Calculated properties

At the level of a mean-field microkinetic model on RPBE//rev-vdW-DF2 (worse than guessing on published processes), ruthenium deposition on Ru(0001) by thermal ALD cycles of a Ru(butadiene)(PhEt) dose, exposure to O3 and a final H2 step (doses: 10 Pa for 2 s then 100 Pa for 10 s then 100 Pa for 10 s, with 5 s purges, PhEt: ethylbenzene) (remark: this model missed its lab check; the precursor already loosens a ligand as it lands; the model has no sink for the precursor's carbon, so any that stays limits growth; etching; that may be false, as this functional puts deposition too far uphill; etching may be this functional's error) shows a net Ru GPC at 400 °C of -0.56 atoms/nm².